Relaxed structures from a DFT study of interstitial Au in Ga3AlP4 (P-43m)

They can include metastable forms and reference structures, such as a clean host or a free molecule. Learned potentials proposed many of the starting structures, and made any amorphous part.

A periodic cell (Al12AuGa36P48, charge -1), relaxed in r2SCAN:
97
Lattice="5.4595 10.9189 5.4595 5.4595 5.4595 -10.9189 -5.4595 10.9189 -5.4595" pbc="T T T"
Ga 0.003 13.649 -13.646
Ga 2.731 16.376 -13.643
P 1.376 15.005 -12.279
P 4.076 23.195 -12.272
Ga 2.773 13.568 -11.013
Al 5.459 5.47 -10.906
Al 0.018 10.917 -10.933
Al 0.014 16.366 -10.89
Ga 2.728 19.12 -10.923
P 4.383 14.788 -9.847
P 4.092 9.537 -9.557
P 1.385 12.267 -9.589
P 6.821 17.749 -9.551
P 1.305 17.835 -9.605
P 4.094 20.486 -9.557
P -1.363 14.989 -9.541
Au 2.808 15.272 -8.28
Ga 2.734 5.459 -8.192
Ga 5.466 8.18 -8.183
Ga -2.768 10.921 -8.151
Ga 2.739 10.916 -8.195
Ga -0.06 13.53 -8.197
Ga 5.541 13.571 -8.224
Ga 5.457 19.119 -8.19
Ga 2.719 21.844 -8.19
Ga 1.843 17.352 -7.308
P 4.105 6.805 -6.821
P 1.371 9.545 -6.834
P 6.845 9.554 -6.848
P -1.415 12.237 -6.785
P 4.123 12.272 -6.84
P 6.808 15.013 -6.837
P 9.544 17.73 -6.826
P 4.138 17.842 -6.76
P 1.362 20.484 -6.825
P 6.836 20.476 -6.843
P 4.099 23.197 -6.829
P 1.207 14.761 -6.679
Ga 2.736 8.18 -5.473
Al -0.004 10.888 -5.454
Al 5.486 10.915 -5.493
Ga 8.176 13.655 -5.465
Al 5.428 16.376 -5.472
Al 0.086 16.511 -5.54
Ga 8.18 19.099 -5.466
Ga 2.732 24.559 -5.463
Ga 2.731 13.544 -5.406
Ga -2.707 13.678 -5.433
Ga 2.767 19.187 -5.364
P 4.061 9.614 -4.153
P 1.368 6.815 -4.119
P -1.375 9.537 -4.091
P 1.336 12.237 -4.053
P -4.085 12.291 -4.093
P 6.816 12.29 -4.104
P 4.072 15.001 -4.102
P 9.554 15.012 -4.099
P -1.298 15.061 -4.136
P 6.816 17.73 -4.1
P 1.382 17.79 -4.03
P 4.122 20.551 -4.036
Ga 5.371 8.264 -2.774
Ga 2.72 5.453 -2.733
Ga 0.013 8.176 -2.744
Ga 2.735 10.909 -2.738
Ga 5.454 13.648 -2.736
Ga -0.01 13.662 -2.747
Ga -2.679 16.332 -2.747
Ga 2.72 16.371 -2.718
Ga -0.017 19.101 -2.687
Ga 5.46 19.105 -2.732
P 1.368 4.071 -1.378
P -1.34 6.743 -1.444
P 4.041 6.859 -1.395
P 1.396 9.549 -1.402
P -1.37 12.301 -1.373
P 4.098 12.273 -1.375
P 1.36 15.004 -1.362
P 6.827 15.008 -1.374
P 4.1 17.736 -1.369
P 1.342 20.469 -1.342
Al 0.068 10.961 -0.081
Al 0.008 5.425 -0.012
Ga 2.701 8.174 -0.002
Al 5.456 10.91 -0.002
Ga 2.727 13.624 -0.015
Al -0.002 16.377 -0.003
Al 5.463 16.368 -0.013
Ga 2.728 19.096 -0.004
P 4.103 14.982 1.328
P 1.419 6.742 1.354
P 4.091 9.537 1.363
P 6.817 12.277 1.362
P 1.361 17.738 1.359
Ga 2.725 10.904 2.719
Ga 5.452 13.631 2.727
Ga 2.74 16.337 2.679

A periodic cell (Al12AuGa36P48, atomic moments summing to 0.5 μB), relaxed in r2SCAN with forces of up to 0.11 eV/Å left:
97
Lattice="5.4595 10.9189 5.4595 5.4595 5.4595 -10.9189 -5.4595 10.9189 -5.4595" pbc="T T T"
Al 0.002 16.382 -16.372
Ga 0.004 13.649 -13.65
P 1.383 15.004 -12.286
P 4.087 23.203 -12.28
Ga 2.77 13.552 -11.037
Al 0.018 10.923 -10.93
Al 0.01 16.352 -10.905
Ga 2.749 19.134 -10.93
P 4.415 14.747 -9.875
P 4.097 9.538 -9.559
P 1.385 12.276 -9.58
P 1.264 17.879 -9.619
P 4.097 20.493 -9.56
P -1.366 15 -9.547
Au 2.876 15.091 -8.252
Ga 5.466 8.179 -8.186
Ga -2.763 10.929 -8.151
Ga 2.739 10.909 -8.199
Ga 5.576 13.549 -8.227
Ga -0.067 13.558 -8.204
Ga 5.467 19.138 -8.202
Ga 2.728 21.849 -8.187
Ga 2.031 17.241 -7.51
P 4.109 6.805 -6.824
P 1.373 9.546 -6.836
P 6.842 9.554 -6.845
P -1.398 12.244 -6.791
P 4.12 12.271 -6.842
P 6.818 15.009 -6.844
P 1.359 20.492 -6.823
P 6.84 20.48 -6.838
P 4.103 23.202 -6.827
P 1.198 14.815 -6.658
P 4.142 17.885 -6.724
Ga 2.737 8.178 -5.476
Al 0.001 10.887 -5.457
Al 5.486 10.917 -5.486
Ga 8.186 13.656 -5.46
Al 5.437 16.36 -5.472
Al 0.02 16.472 -5.473
Ga 8.185 19.099 -5.468
Ga 2.732 24.562 -5.465
Ga 2.744 13.561 -5.389
Ga -2.713 13.661 -5.445
Ga 2.76 19.222 -5.36
P 4.054 9.617 -4.151
P 1.376 6.816 -4.117
P -1.366 9.538 -4.092
P 1.342 12.24 -4.061
P -4.087 12.288 -4.096
P 6.824 12.287 -4.103
P -1.32 15.03 -4.112
P 4.082 15.007 -4.094
P 9.557 15.016 -4.097
P 6.814 17.732 -4.11
P 1.383 17.788 -4.07
P 4.123 20.555 -4.03
Ga 5.368 8.298 -2.766
Ga 2.727 5.457 -2.733
Ga 0.015 8.173 -2.745
Ga -2.725 10.916 -2.734
Ga 2.734 10.915 -2.736
Ga 5.463 13.648 -2.735
Ga 0.003 13.654 -2.738
Ga -2.677 16.335 -2.734
Ga 2.727 16.383 -2.726
Ga 8.192 16.38 -2.737
Ga -0.015 19.111 -2.711
Ga 5.463 19.104 -2.733
P -1.333 6.732 -1.451
P 1.378 4.073 -1.378
P 4.082 6.855 -1.397
P 1.401 9.545 -1.401
P -1.366 12.294 -1.374
P 4.096 12.28 -1.378
P 1.363 15.017 -1.37
P 6.832 15.01 -1.376
P 4.101 17.742 -1.367
P 1.349 20.465 -1.352
Al 0.077 10.965 -0.078
Al 0.014 5.421 -0.015
Ga 2.725 8.18 -0.002
Al 5.454 10.926 -0.001
Ga 2.733 13.64 -0.02
Al 0.004 16.387 -0.007
Al 5.469 16.37 -0.015
Ga 2.73 19.099 -0.001
P 1.444 6.73 1.339
P 4.109 14.985 1.326
P 4.092 9.554 1.359
P 1.368 12.297 1.364
P 6.824 12.281 1.36
P 1.366 17.74 1.359
Ga 2.731 10.918 2.724
Ga 5.462 13.638 2.721
Ga 2.742 16.334 2.672
P 4.098 12.279 4.091

A periodic cell (Al6AuGa18P24, charge +1), relaxed in r2SCAN:
49
Lattice="-5.4595 -5.4595 5.4595 -5.4595 5.4595 5.4595 -5.4595 0 -10.9189" pbc="T T T"
Au -7.56 -2.136 -7.596
P -6.804 1.404 -6.821
Al -5.453 -0.008 -5.475
Ga -8.153 2.771 -5.469
Ga -8.218 -2.765 -5.246
P -6.786 -1.358 -4.057
P -9.462 1.326 -4.138
P -9.58 -4.132 -4.026
Ga -2.734 -0.001 -2.75
Ga -10.671 2.698 -2.774
Ga -10.918 -2.691 -2.72
Ga -8.151 -0.009 -2.697
P -9.528 -1.37 -1.362
P -4.096 -1.349 -1.382
P -6.809 1.375 -1.364
P -12.223 1.205 -1.318
P -9.484 4.103 -1.34
Ga -8.18 -2.749 -0.011
Al -5.47 -0.01 -0.021
Ga -8.134 2.735 0.023
Al -10.816 -0.029 0.078
P -6.836 -1.361 1.333
P -4.143 1.431 1.299
P -9.553 -4.096 1.351
P -12.255 -1.364 1.376
P -9.504 1.389 1.386
P -6.802 4.123 1.367
Ga -10.902 -2.74 2.729
Ga -5.504 -2.73 2.689
Ga -8.169 -0.007 2.723
Ga -2.784 0.217 2.679
Ga -10.887 2.723 2.743
Ga -5.472 2.755 2.731
Ga -13.591 -0.004 2.752
P -6.835 -4.088 4.061
P -9.543 -1.355 4.074
P -4.245 -1.324 4.119
P -12.253 1.372 4.097
P -6.819 1.37 4.071
Al -5.4 -5.387 5.387
Ga -8.174 -2.709 5.414
Ga -8.194 2.734 5.396
Al -10.89 0.008 5.456
Al -5.506 0.066 5.505
P -6.773 4.142 6.655
P -6.821 -1.373 6.808
P -9.528 1.382 6.821
Ga -8.187 -0.039 8.172
P -9.544 -1.37 9.544

A periodic cell (Al12AuGa36P48, atomic moments summing to 0.5 μB), relaxed in r2SCAN:
97
Lattice="5.4595 10.9189 5.4595 5.4595 5.4595 -10.9189 -5.4595 10.9189 -5.4595" pbc="T T T"
Ga 0.036 13.654 -13.682
Ga 2.72 10.917 -13.636
P 4.097 12.278 -12.277
P 1.386 15.011 -12.297
P 4.095 17.735 -12.281
Ga 2.73 8.197 -10.901
Ga 2.736 13.652 -10.921
Al 0.028 16.355 -10.917
Ga 2.733 19.101 -10.918
Al 5.462 21.836 -10.909
P 1.368 12.286 -9.566
P -1.364 15.014 -9.558
P 4.104 15.01 -9.559
P 1.367 17.741 -9.554
P 6.819 17.735 -9.553
P 4.096 20.466 -9.553
P 4.107 9.55 -9.54
Au -0.002 9.527 -8.345
Ga 5.475 8.172 -8.185
Ga 2.828 10.994 -8.19
Ga 0.004 13.649 -8.195
Ga 5.502 13.669 -8.201
Ga 2.732 16.365 -8.198
Ga 5.463 19.104 -8.186
Ga 2.736 21.839 -8.195
Ga 0.635 7.325 -7.518
P 1.342 20.473 -6.854
P 4.096 23.268 -6.888
P 4.127 6.775 -6.84
P 6.829 9.548 -6.827
P -1.374 12.286 -6.838
P 4.158 12.337 -6.811
P 1.37 15.008 -6.826
P 6.849 15.016 -6.834
P 4.106 17.719 -6.832
P 9.553 17.745 -6.805
P 6.812 20.472 -6.811
P 1.586 9.728 -6.631
Ga -2.727 8.201 -5.455
Al -5.439 10.917 -5.479
Al 5.468 10.907 -5.46
Ga -2.728 13.645 -5.462
Ga 2.732 13.647 -5.455
Ga 8.195 13.624 -5.476
Al 5.459 16.341 -5.467
Al -0.006 16.358 -5.462
Ga 2.665 19.035 -5.53
Al 5.43 21.902 -5.537
Ga 2.777 8.081 -5.422
Al 0.002 10.97 -5.414
P 3.777 20.72 -4.401
P 9.618 14.961 -4.158
P 1.356 6.784 -4.069
P -1.342 9.547 -4.101
P 4.096 9.544 -4.098
P -4.086 12.277 -4.101
P 1.362 12.32 -4.061
P 6.825 12.278 -4.102
P -1.373 15.008 -4.095
P 4.098 15.001 -4.09
P 6.927 17.605 -4.149
P 1.35 17.722 -4.098
Ga 8.287 16.268 -2.765
Ga 2.626 21.919 -2.757
Ga -0.04 2.748 -2.7
Ga 2.74 5.442 -2.707
Ga 0.007 8.174 -2.72
Ga 5.453 8.192 -2.74
Ga -2.715 10.916 -2.737
Ga 2.728 10.914 -2.734
Ga 5.465 13.631 -2.725
Ga -0.012 13.659 -2.707
Ga 2.7 16.332 -2.746
Ga -2.729 16.374 -2.733
Ga -0.001 19.103 -2.733
P 1.362 4.093 -1.354
P 4.106 6.821 -1.362
P 1.367 9.551 -1.37
P 4.091 12.276 -1.367
P 6.831 15.005 -1.376
P -1.356 17.728 -1.374
P 1.373 20.472 -1.384
P 1.35 15.002 -1.349
P 3.997 17.603 -1.265
Al 0.004 5.455 0.005
Ga 2.736 8.186 -0.006
Al 0.004 10.912 -0.002
Al 5.453 10.915 -0.003
Ga 2.725 13.633 0.004
Ga 8.187 13.648 -0.004
Al 5.446 16.305 0.053
P 1.373 6.821 1.355
P 4.095 9.553 1.363
P 6.745 12.357 1.352
P 4.056 14.986 1.404
P 1.379 17.737 1.361
Ga 2.743 10.929 2.731

A periodic cell (Al12AuGa36P48, atomic moments summing to 0.5 μB), relaxed in r2SCAN:
97
Lattice="5.4595 10.9189 5.4595 5.4595 5.4595 -10.9189 -5.4595 10.9189 -5.4595" pbc="T T T"
Ga 0.002 13.649 -13.653
P 1.379 15.003 -12.285
P 4.087 23.201 -12.281
Ga 2.766 13.548 -11.041
Al 0.013 10.92 -10.933
Al 0.008 16.355 -10.902
Ga 2.744 19.139 -10.926
P 4.409 14.749 -9.877
P 4.094 9.542 -9.558
P 1.381 12.271 -9.581
P -1.368 14.994 -9.55
P 1.264 17.88 -9.613
P 4.098 20.497 -9.559
P 6.823 17.751 -9.549
Au 2.812 15.092 -8.312
Ga 2.735 5.459 -8.193
Ga 5.465 8.181 -8.189
Ga -2.766 10.93 -8.151
Ga 2.738 10.913 -8.194
Ga -0.076 13.552 -8.203
Ga 5.569 13.558 -8.226
Ga 5.467 19.14 -8.203
Ga 2.723 21.851 -8.192
Ga 2.043 17.244 -7.502
P 4.11 6.808 -6.824
P 1.373 9.545 -6.835
P 6.838 9.555 -6.845
P -1.405 12.244 -6.786
P 4.12 12.278 -6.84
P 6.813 15.013 -6.839
P 9.549 17.732 -6.828
P 1.361 20.492 -6.824
P 6.84 20.481 -6.839
P 4.1 23.201 -6.83
P 1.192 14.812 -6.662
P 4.149 17.886 -6.719
Ga 2.735 8.178 -5.474
Al -0.003 10.885 -5.457
Al 5.483 10.919 -5.486
Ga 8.187 13.658 -5.464
Al 5.441 16.364 -5.462
Al 0.018 16.472 -5.476
Ga 8.186 19.101 -5.469
Ga 2.728 24.559 -5.469
Ga 2.741 13.565 -5.391
Ga -2.722 13.666 -5.445
Ga 2.761 19.221 -5.358
P 4.05 9.62 -4.151
P 1.373 6.816 -4.115
P -1.375 9.541 -4.092
P 1.338 12.243 -4.063
P -4.09 12.286 -4.096
P 6.821 12.292 -4.108
P -1.322 15.03 -4.114
P 4.082 15.006 -4.094
P 9.556 15.018 -4.1
P 6.82 17.735 -4.104
P 1.387 17.782 -4.073
P 4.122 20.555 -4.028
Ga 5.367 8.302 -2.766
Ga 2.728 5.455 -2.737
Ga 0.011 8.177 -2.749
Ga -2.728 10.919 -2.729
Ga 2.73 10.918 -2.735
Ga 5.463 13.646 -2.734
Ga 0.002 13.656 -2.736
Ga -2.681 16.336 -2.735
Ga 2.725 16.376 -2.726
Ga -0.011 19.105 -2.713
Ga 5.462 19.103 -2.732
P -1.335 6.732 -1.454
P 1.373 4.075 -1.384
P 4.081 6.856 -1.401
P 1.397 9.546 -1.403
P -1.37 12.299 -1.37
P 4.096 12.279 -1.376
P 1.366 15.011 -1.365
P 6.828 15.011 -1.376
P 4.1 17.737 -1.371
P 1.349 20.463 -1.354
Al 0.074 10.966 -0.079
Al 0.002 0.003 0.003
Al 0.012 5.423 -0.015
Ga 2.724 8.181 -0.004
Al 5.455 10.923 0
Ga 2.731 13.631 -0.014
Al 0.005 16.387 -0.009
Al 5.466 16.37 -0.014
Ga 2.731 19.097 -0.006
P 1.439 6.735 1.34
P 4.107 14.983 1.324
P 4.095 9.548 1.36
P 6.821 12.283 1.362
P 1.366 17.742 1.358
Ga 2.729 10.909 2.721
Ga 5.453 13.635 2.724
Ga 2.741 16.334 2.67

A periodic cell (Al6AuGa18P24, atomic moments summing to 0.5 μB), relaxed in r2SCAN with forces of up to 0.15 eV/Å left:
49
Lattice="-5.4595 -5.4595 5.4595 -5.4595 5.4595 5.4595 -5.4595 0 -10.9189" pbc="T T T"
Au -5.436 0.036 -8.189
P -6.926 1.478 -6.741
Ga -8.1 -2.606 -5.55
Al -5.442 0.029 -5.46
Ga -8.286 2.845 -5.371
P -9.461 -3.969 -4.189
P -6.797 -1.319 -4.099
P -9.561 1.347 -4.094
Ga -5.47 -2.724 -2.741
Ga -10.926 -2.643 -2.729
Ga -8.185 0.005 -2.73
Ga -2.739 0 -2.726
Ga -10.923 2.681 -2.724
Ga -5.46 2.723 -2.723
P -4.106 -1.379 -1.382
P -12.29 1.348 -1.364
P -6.789 1.33 -1.368
P -6.824 -4.066 -1.347
P -9.542 -1.338 -1.348
P -9.461 3.992 -1.265
Ga -8.187 -2.716 0.008
Al -10.926 0.002 0.007
Al -5.442 -0.018 0.006
Ga -8.105 2.61 0.093
P -9.544 -4.075 1.367
P -6.821 -1.367 1.364
P -12.277 -1.347 1.392
P -9.57 1.332 1.401
P -4.117 1.397 1.352
P -6.825 4.083 1.392
Ga -5.478 -2.737 2.73
Ga -13.612 0.027 2.739
Ga -8.197 -0.032 2.735
Ga -2.784 0.029 2.716
Ga -5.467 2.736 2.752
P -6.856 -4.076 4.099
P -9.575 -1.367 4.1
P -4.118 -1.345 4.071
P -6.829 1.336 4.072
Ga -8.277 2.622 5.387
Al -5.488 -5.424 5.463
Ga -8.21 -2.715 5.457
Al -10.953 -0.016 5.459
Al -5.47 0 5.458
P -6.923 4.011 6.749
P -6.855 -1.338 6.813
P -9.606 1.332 6.834
Ga -8.212 0.005 8.196
P -9.596 -1.322 9.566

A periodic cell (Al6AuGa18P24, charge +2, net moment 1 μB), relaxed in HSE06 with forces of up to 0.12 eV/Å left:
49
Lattice="-5.4595 -5.4595 5.4595 -5.4595 5.4595 5.4595 -5.4595 0 -10.9189" pbc="T T T"
P -6.822 -1.366 -9.545
P -6.832 1.353 -6.837
Ga -8.113 -2.578 -5.7
Al -5.41 0.052 -5.495
Ga -8.2 2.696 -5.467
P -9.881 -3.862 -4.361
P -6.784 -1.3 -4.105
P -9.54 1.347 -4.102
Au -7.87 -3.543 -3.274
Ga -10.911 2.697 -2.78
Ga -11.045 -2.625 -2.709
Ga -8.191 0.023 -2.714
Ga -2.681 -0.003 -2.748
Ga -5.406 2.657 -2.726
P -14.979 -1.382 -1.383
P -9.565 -1.351 -1.363
P -12.266 1.352 -1.401
P -6.811 1.357 -1.364
P -4.035 -1.299 -1.325
P -9.595 3.997 -1.295
P -6.696 -4.019 -1.232
Al -10.916 0.024 0.019
Al -5.461 0.014 0.009
Ga -8.149 2.672 0.049
Ga -8.206 -2.681 0.056
P -12.211 -1.459 1.335
P -4.09 1.377 1.346
P -9.509 -4.122 1.363
P -6.823 -1.332 1.371
P -9.526 1.336 1.39
P -6.8 4.069 1.371
Ga -5.491 -2.727 2.704
Ga -2.725 0.03 2.684
Ga -5.437 2.712 2.732
Ga -8.16 0.001 2.762
Ga -10.735 2.786 2.752
Ga -13.41 -0.413 2.996
P -4.161 -1.292 4.035
P -6.829 -4.083 4.073
P -9.526 -1.4 4.063
P -6.813 1.381 4.099
Al -5.521 5.365 5.351
Ga -8.184 -2.734 5.451
Al -10.837 -0.104 5.49
Al -5.486 0.027 5.478
Ga -8.175 2.726 5.458
P -6.891 -1.302 6.81
P -9.581 1.398 6.803
Ga -8.239 0.041 8.171

A periodic cell (Al6AuGa18P24, charge +1), relaxed in HSE06:
49
Lattice="-5.4595 -5.4595 5.4595 -5.4595 5.4595 5.4595 -5.4595 0 -10.9189" pbc="T T T"
P -6.836 1.35 -6.835
Ga -8.269 -2.504 -5.503
Al -5.466 0.03 -5.45
Ga -8.186 2.692 -5.468
P -6.81 -1.341 -4.095
P -9.553 1.356 -4.103
P -9.759 -4.049 -4.008
Ga -10.866 2.812 -2.809
Ga -8.156 0.035 -2.742
Ga -2.734 -0.023 -2.745
Ga -10.996 -2.621 -2.639
Ga -5.37 2.696 -2.638
P -12.172 1.351 -1.511
P -9.442 -1.406 -1.398
P -4.105 -1.374 -1.382
P -14.991 -1.346 -1.355
P -6.806 1.359 -1.346
P -9.586 4.032 -1.28
Al -10.747 -0.064 -0.062
Ga -8.148 -2.748 0.036
Al -5.445 -0.013 0.001
Al -0.042 0.004 -0.017
Ga -8.15 2.699 0.044
Au -13.137 0.615 0.582
P -1.392 -1.365 1.326
P -4.096 1.375 1.348
P -9.545 -4.097 1.366
P -12.191 -1.491 1.365
P -6.812 -1.354 1.37
P -9.533 1.34 1.37
P -6.806 4.089 1.375
Ga -5.486 -2.761 2.704
Ga -8.162 0.001 2.742
Ga -2.725 0.019 2.682
Ga -10.916 2.71 2.712
Ga -5.438 2.734 2.739
Ga -13.706 -0.037 2.948
P -4.161 -1.307 4.012
P -6.842 -4.112 4.069
P -9.517 -1.342 4.124
P -12.256 1.362 4.122
P -6.816 1.378 4.094
Ga -8.176 -2.75 5.449
Ga -8.208 2.717 5.437
Al -10.908 -0.013 5.477
Al -5.481 0.017 5.46
P -6.838 -1.364 6.799
P -9.561 1.367 6.811
Ga -8.191 0.003 8.139

A periodic cell (Al6AuGa18P24, net moment 1 μB), relaxed in HSE06 with forces of up to 0.11 eV/Å left:
49
Lattice="-5.4595 -5.4595 5.4595 -5.4595 5.4595 5.4595 -5.4595 0 -10.9189" pbc="T T T"
P -6.867 1.299 -6.841
Ga -8.161 -2.847 -5.596
Al -10.897 -0.037 -5.459
Al -5.37 0.024 -5.549
Ga -8.142 2.757 -5.494
P -6.469 -1.688 -4.459
P -9.629 1.491 -4.185
P -9.525 -4.136 -4.143
P -4.086 1.303 -4.05
Ga -10.965 -2.848 -2.771
Au -7.948 -1.334 -2.769
Ga -11 2.826 -2.805
Ga -2.716 -0.023 -2.683
Ga -8.878 0.822 -2.083
P -12.265 1.295 -1.509
P -4.091 -1.409 -1.382
P -9.501 4.083 -1.427
P -6.757 1.48 -1.31
P -9.688 -1.597 -1.226
Al -10.866 0.072 -0.057
Al -5.474 -0.039 -0.039
Ga -8.147 -2.857 0.054
Ga -8.122 2.819 0.066
P -6.782 -1.431 1.339
P -12.227 -1.334 1.3
P -1.422 -1.303 1.301
P -9.406 1.283 1.34
P -4.12 1.344 1.317
P -6.775 4.15 1.419
Ga -5.418 -2.77 2.706
Ga -10.896 -2.7 2.682
Ga -8.097 -0.068 2.723
Ga -13.604 -0.028 2.679
Ga -2.787 -0.01 2.698
Ga -10.78 2.597 2.685
Ga -5.441 2.708 2.715
P -6.797 -4.104 4.077
P -9.512 -1.384 4.067
P -4.085 -1.395 4.081
P -12.235 1.313 4.064
P -6.782 1.335 4.089
Ga -8.179 -2.769 5.427
Al -10.878 -0.032 5.435
Ga -8.176 2.703 5.433
P -6.799 -1.431 6.785
P -9.523 1.331 6.789
Ga -8.176 -0.074 8.107
P -9.534 -1.382 9.515
Al -10.896 -0.018 10.876

A periodic cell (Al6AuGa18P24, charge -1), relaxed in HSE06:
49
Lattice="-5.4595 -5.4595 5.4595 -5.4595 5.4595 5.4595 -5.4595 0 -10.9189" pbc="T T T"
P -6.871 1.284 -6.841
Ga -8.168 -2.84 -5.584
Al -5.368 0.003 -5.553
Ga -8.129 2.748 -5.478
Al -10.879 -0.021 -5.446
P -6.501 -1.666 -4.429
P -9.525 -4.156 -4.151
P -9.565 1.451 -4.181
P -12.245 -1.433 -4.127
P -4.083 1.287 -4.049
Ga -10.951 -2.881 -2.764
Au -8.045 -1.156 -2.827
Ga -10.982 2.788 -2.823
Ga -2.714 -0.028 -2.682
Ga -9.043 0.951 -1.891
P -12.301 1.306 -1.51
P -4.092 -1.404 -1.373
P -9.487 4.074 -1.433
P -6.742 1.443 -1.345
P -9.673 -1.656 -1.242
Al -10.8 0.106 -0.122
Ga -8.154 -2.885 0.033
Al -5.468 -0.021 -0.04
Ga -8.105 2.779 0.064
P -6.793 -1.428 1.321
P -12.184 -1.323 1.272
P -1.413 -1.308 1.3
P -4.105 1.346 1.325
P -9.422 1.3 1.385
P -6.77 4.146 1.418
Ga -5.426 -2.761 2.691
Ga -10.898 -2.711 2.683
Ga -8.097 -0.063 2.728
Ga -13.588 -0.049 2.659
Ga -2.784 -0.024 2.703
Ga -10.812 2.614 2.698
Ga -5.437 2.708 2.717
P -6.787 -4.107 4.075
P -9.504 -1.389 4.066
P -4.1 -1.399 4.079
P -12.236 1.295 4.059
P -6.777 1.331 4.093
Ga -8.167 -2.764 5.43
Al -10.876 -0.038 5.428
Ga -8.17 2.709 5.427
P -9.525 1.334 6.777
Ga -8.183 -0.072 8.102
P -9.52 -1.395 9.509
Al -10.887 -0.033 10.865

A periodic cell (Al6AuGa18P24, charge +3), relaxed in HSE06 with forces of up to 0.12 eV/Å left:
49
Lattice="-5.4595 -5.4595 5.4595 -5.4595 5.4595 5.4595 -5.4595 0 -10.9189" pbc="T T T"
P -6.828 1.336 -6.829
Ga -8.09 -2.593 -5.707
Al -5.397 0.051 -5.481
Ga -8.198 2.689 -5.47
P -9.879 -3.84 -4.367
P -6.8 -1.298 -4.099
P -9.538 1.351 -4.1
P -12.271 4.099 -4.085
Au -7.871 -3.537 -3.271
Ga -10.903 2.695 -2.775
Ga -11.054 -2.618 -2.702
Ga -8.197 0.029 -2.704
Ga -2.666 -0.003 -2.744
Ga -5.402 2.651 -2.721
P -14.976 -1.388 -1.388
P -9.57 -1.347 -1.362
P -12.271 1.336 -1.421
P -6.809 1.358 -1.362
P -4.036 -1.28 -1.326
P -9.591 3.996 -1.284
P -6.695 -3.97 -1.231
Al -10.919 0.026 0.014
Al -5.463 0.022 0.012
Ga -8.217 -2.662 0.069
Ga -8.145 2.663 0.052
P -12.199 -1.465 1.327
P -9.498 -4.12 1.372
P -6.823 -1.32 1.374
P -9.525 1.328 1.385
P -4.086 1.369 1.366
P -6.802 4.065 1.375
Ga -5.492 -2.723 2.693
Ga -2.715 0.019 2.69
Ga -5.438 2.708 2.735
Ga -8.163 0 2.765
Ga -10.716 2.768 2.762
Ga -13.427 -0.439 2.961
P -6.82 -4.062 4.075
P -9.526 -1.401 4.063
P -4.179 -1.301 4.055
P -6.814 1.38 4.096
Al -5.508 5.361 5.345
Ga -8.174 2.733 5.443
Ga -8.195 -2.74 5.452
Al -10.859 -0.121 5.473
Al -5.494 0.034 5.493
P -6.901 -1.307 6.804
P -9.589 1.414 6.778
Ga -8.26 0.035 8.155

A periodic cell (Al6AuGa18P24, charge +2, net moment 1 μB), relaxed in DD-RSH-CAM:
49
Lattice="-5.4595 -5.4595 5.4595 -5.4595 5.4595 5.4595 -5.4595 0 -10.9189" pbc="T T T"
P -6.829 1.351 -6.836
Ga -8.117 -2.577 -5.698
Al -5.41 0.057 -5.495
Ga -8.199 2.695 -5.466
P -9.882 -3.87 -4.368
P -6.776 -1.297 -4.113
P -9.541 1.342 -4.104
P -12.278 4.094 -4.086
Au -7.872 -3.536 -3.265
Ga -10.911 2.694 -2.78
Ga -11.042 -2.628 -2.711
Ga -8.189 0.019 -2.717
Ga -2.681 -0.003 -2.748
Ga -5.408 2.659 -2.729
P -14.98 -1.382 -1.382
P -9.568 -1.349 -1.361
P -12.265 1.349 -1.395
P -6.811 1.356 -1.364
P -4.036 -1.293 -1.32
P -9.603 4 -1.293
P -6.688 -4.024 -1.225
Al -10.915 0.026 0.018
Al -5.463 0.016 0.007
Ga -8.153 2.671 0.048
Ga -8.205 -2.681 0.054
P -12.212 -1.449 1.331
P -4.094 1.374 1.343
P -9.51 -4.123 1.36
P -6.821 -1.328 1.367
P -9.533 1.335 1.39
P -6.798 4.07 1.367
Ga -5.492 -2.727 2.703
Ga -2.725 0.03 2.683
Ga -5.437 2.712 2.732
Ga -8.161 0.001 2.761
Ga -10.738 2.791 2.754
Ga -13.408 -0.409 3.004
P -4.168 -1.287 4.036
P -6.825 -4.086 4.076
P -9.529 -1.398 4.065
P -6.811 1.378 4.101
Al -5.52 5.36 5.352
Ga -8.184 -2.736 5.451
Al -10.835 -0.106 5.492
Al -5.486 0.028 5.479
Ga -8.175 2.726 5.458
P -6.888 -1.3 6.806
P -9.582 1.396 6.801
Ga -8.239 0.04 8.171

A periodic cell (Al6AuGa18P24, charge +1), relaxed in DD-RSH-CAM with forces of up to 0.13 eV/Å left:
49
Lattice="-5.4595 -5.4595 5.4595 -5.4595 5.4595 5.4595 -5.4595 0 -10.9189" pbc="T T T"
P -6.835 1.348 -6.831
Ga -8.274 -2.506 -5.511
Ga -8.183 2.696 -5.464
Al -5.469 0.03 -5.448
P -6.81 -1.344 -4.101
P -9.555 1.353 -4.107
P -4.088 1.359 -4.096
P -9.759 -4.048 -4.007
Ga -10.864 2.818 -2.815
Ga -8.154 0.034 -2.745
Ga -2.734 -0.024 -2.745
Ga -10.998 -2.619 -2.637
Ga -5.367 2.692 -2.632
P -12.162 1.358 -1.509
P -9.439 -1.406 -1.398
P -4.109 -1.373 -1.381
P -14.991 -1.34 -1.349
P -6.805 1.354 -1.341
P -9.593 4.031 -1.271
Al -10.747 -0.068 -0.066
Ga -8.145 -2.752 0.036
Al -5.444 -0.014 0.002
Al -0.04 0.008 -0.016
Ga -8.15 2.697 0.046
Au -13.138 0.611 0.579
P -1.391 -1.36 1.32
P -4.1 1.373 1.346
P -12.181 -1.49 1.371
P -6.809 -1.351 1.367
P -9.54 1.335 1.366
P -6.803 4.091 1.373
Ga -5.486 -2.762 2.703
Ga -8.162 0.001 2.741
Ga -2.725 0.02 2.681
Ga -10.917 2.709 2.711
Ga -5.436 2.737 2.741
Ga -13.71 -0.045 2.947
P -4.169 -1.3 4.011
P -6.84 -4.114 4.071
P -9.518 -1.338 4.128
P -12.254 1.355 4.121
P -6.814 1.377 4.096
Ga -8.175 -2.75 5.45
Ga -8.209 2.717 5.436
Al -10.909 -0.013 5.477
Al -5.483 0.019 5.46
P -6.836 -1.359 6.797
P -9.563 1.364 6.809
Ga -8.189 0.008 8.142
